First-principles data

We ran r²SCAN on Mg8Ni2Pd (C2/m) and found that its colour CIELAB (L*) is 85, its colour CIELAB (a*) is -3, its colour CIELAB (b*) is -2 and its colour CIELAB (C*) is 4.
We ran r²SCAN on Ni2CuAl (P4/mmm) and found that its colour CIELAB (L*) is 81, its colour CIELAB (a*) is 2, its colour CIELAB (b*) is 4 and its colour CIELAB (C*) is 5.